Calculated properties

Formula  Space group  Case  Method  Remark  Result
amorphous InGaZnO4  -  O atom (neighbours Zn at 1.93 Å (which has 4 O), In at 2.07 Å (5 O), In at 2.11 Å (4 O); 3.02 Å from the defect) at an O vacancy (charge +1; the missing O was bonded to 2 In and 2 Zn; nearest metals In at 2.1 Å, Zn at 2.4 Å, In at 2.4 Å, Zn at 2.8 Å and Zn at 3.8 Å)  LAK on r2SCAN geometries  not checked against measurements; a learned potential made the glass; it may ionize in a larger cell; this form is never the stable one in HSE06  oxygen-17 isotropic hyperfine coupling (HFC) -76.5 MHz; principal ¹⁷O HFCC (smallest in magnitude) -68.4 MHz; principal value of A(¹⁷O) with the second-largest magnitude -68.8 MHz; largest-magnitude principal value of the ¹⁷O hyperfine tensor -92.4 MHz
a-In-Ga-O (cation ratio In:Ga = 1:1)  -  O atom (bonded to 2 In and 1 Ga; 2.73 Å from the defect) at an O vacancy holding one H (charge -1; as H on metal; the missing O was bonded to 4 In; nearest metals In at 2.1 Å, In at 2.3 Å, In at 2.3 Å, In at 2.6 Å and Ga at 3.1 Å)  LAK on r2SCAN geometries  such values missed their lab check; a learned potential made the glass; it may ionize in a larger cell; metals trap two of the electrons, and in HSE06 such forms are almost never as stable as charge +1  C_Q(¹⁷O) 5.53 MHz
interstitial C at the Σ3 (112)[1-10] symmetric tilt grain boundary in L12 Al3Sc  -  segregant areal density 0.61 nm^-2  RPBE  not checked against measurements  segregation energy relative to the equivalent site in bulk Al3Sc (negative if bound), most stable site -0.68 eV
a-In-Ga-O (cation ratio In:Ga = 1:2)  -  O atom (bonded to 2 In and 2 Ga; 3.57 Å from the defect) at interstitial H (charge -1; as a hydroxyl; nearest metals In at 2.6 Å, In at 2.8 Å, Ga at 2.9 Å, Ga at 3.0 Å and Ga at 3.4 Å)  r²SCAN  such values missed their lab check; a learned potential made the glass; metals trap two of the electrons, and in HSE06 such forms are almost never as stable as charge +1  C_Q(¹⁷O) 1.60 MHz; η (EFG) 0.19
gaseous As2H4  -  name: diarsane  r2SCAN-D4//ωB97X-D3(BJ)  not checked against measurements  adiabatic electron affinity 0.21 eV; anion vertical detachment energy 0.86 eV
beta-Si3N4  -  C(Si)–Ge(Si) pair, charge +1, C1 symmetry, local vibrational mode: the highest of 2  HSE06 at r2SCAN's lattice  -  harmonic frequency 1308 1/cm
the aqueous cleavage of the Ge-F bond of Ge(OH)3-F by OH⁻  -  3 further explicit waters, etchant at 1 mol/L, an alternative to the lowest path found, associative path  LC-ωPBE-D3(BJ)/SMD//B3LYP-D4  this method missed its lab check  ΔG‡ at 25 °C (maximum rise in G from the reactants or any prior minimum) 27.8 kJ mol⁻¹
the gas-phase ion-pair formation e⁻ + ZnCl(NiPr2) → ZnCl⁻ + NiPr2⁺ (rearranged) + e⁻  -  -  ωB97M-V//ωB97X-D3(BJ)  not checked against measurements  thermochemical threshold at 0 K 5.96 eV
amorphous phase of In-Ga-Zn-O with 1:1:4 cation stoichiometry  -  Zn atom (bonded to 4 O at 1.94 to 2.14 Å), sample 2, generated by quenching, no defect introduced  HSE06 on r2SCAN geometries  such values missed their lab check; a learned potential made the glass  ⁶⁷Zn quadrupole coupling constant (C_Q) 33.5 MHz
ordered Hf0.5Zr0.5O2  Pc, No. 7  N(O), ordered phase of the alloy, minimum-energy defect configuration at each q  HSE  the supercell may bias an open shell's anisotropy; not checked against measurements  CTL (+2/+1) referenced to the valence band edge, cell volume changed hydrostatically by -1.5% 1.737 eV; CTL (+2/+1) referenced to the valence band edge, cell volume changed hydrostatically by +1.5% 1.798 eV; Fermi level above EV at which the stable charge state changes between +2 and +1, with -2% biaxial strain in the (001) plane 1.685 eV; Fermi level above EV at which the stable charge state changes between +2 and +1, with +2% biaxial strain in the (001) plane 1.844 eV; thermodynamic transition level ε(+2/+1) relative to the valence band maximum, uniaxial stress along [100] giving -1% strain 1.721 eV; thermodynamic transition level ε(+2/+1) relative to the valence band maximum, uniaxial stress along [100] giving +1% strain 1.807 eV
isolated Na atom on a suspended pristine InSe monolayer  -  at the relaxed adatom position  r2SCAN+rVV10  this method missed its lab check  vertical distance from the sheet midplane 4.45 Å
amorphous phase of In-Ga-Zn-O with 2:2:1 cation stoichiometry  -  In atom (bonded to 5 O; 3.25 Å from the defect) at interstitial H (charge -1; as a hydroxyl; nearest metals Ga at 2.3 Å, In at 2.7 Å, Ga at 2.9 Å, In at 2.9 Å and Ga at 2.9 Å)  HSE06 on r2SCAN geometries  such values missed their lab check, which had only other elements; a learned potential made the glass; metals trap two of the electrons, and in HSE06 such forms are almost never as stable as charge +1; the sign means little, as η is near 1  ¹¹⁵In NMR quadrupolar coupling parameter C_Q 153 MHz